DFT results

Q: What does r2SCAN+rVV10 give for (001)-oriented polar orthorhombic Hf0.5Zr0.5O2 (space group Pca2_1) between short-circuited (110)-oriented tungsten electrodes (8 cation planes thick, ordered alloy, bcc W strained to fit the film, abrupt single-domain model, polarization counted from cubic fluorite, with 1/2 O removed and 1/2 N added for each outermost cation at its top interface, polarized toward the top interface, at the interface that the polarization points toward) (remark: not checked against measurements; the film reconstructed here)?
A: The areal density of contacts from the film's Zr to the electrode's W is 12.6 per nm², the shortest length of contacts from the film's Zr to the electrode's W is 2.80 Å, the mean length of contacts from the film's Zr to the electrode's W is 3.16 Å, the areal density of contacts from the film's Hf to the electrode's W is 15.1 per nm², the shortest length of contacts from the film's Hf to the electrode's W is 2.88 Å and the mean length of contacts from the film's Hf to the electrode's W is 3.29 Å.

Task: estimate the r2SCAN+rVV10 result for a polar Pca2_1 ZrO2(111) slab between the N faces of two WN(0001) electrodes shorted together (6 cation planes thick, NiAs-type WN strained to fit the film, abrupt single-domain model, polarization counted from cubic fluorite, at the interface that the polarization points toward) (remark: not checked against measurements; an electrode reconstructed; the film reconstructed here).
Answer: areal density of contacts from the film's Zr to the electrode's W 15.3 per nm², shortest length of contacts from the film's Zr to the electrode's W 3.52 Å and mean length of contacts from the film's Zr to the electrode's W 3.76 Å